GGA-PBEsol run on C diffusion along the coincidence interface of Ru(0001) with Ti-terminated TiN(111), coincidence-site match of 16:13 surface cells, θ = 13.9°, TiN strain 0.3%, 0.3% (remark: the same calculation in r2SCAN missed its lab check; an idealized interface) finished: interstitial C migration energy along [21̄1̄0] = 2.58 eV, interstitial C migration energy along [011̄0] = 2.58 eV
r2SCAN meta-GGA run on C diffusion along the coincidence interface of Cu(111) with Ti(0001), 4:3 interface supercell, azimuthal rotation 30°, misfit strain of -0.6% and -0.6% taken up by Ti (remark: this method missed its lab check; an idealized interface; the defect probably lies lower away from the interface) finished: interstitial C migration energy along [1̄01] = 0.32 eV, interstitial C migration energy along [12̄1] = 0.32 eV
GGA-PBEsol run on C diffusion along the Σ27 (115)[1-10] symmetric tilt grain boundary in fcc Cu (remark: the same calculation in r2SCAN missed its lab check) finished: interstitial C migration energy along [11̄0] = 0.45 eV, interstitial C migration energy along [552̄] = 1.58 eV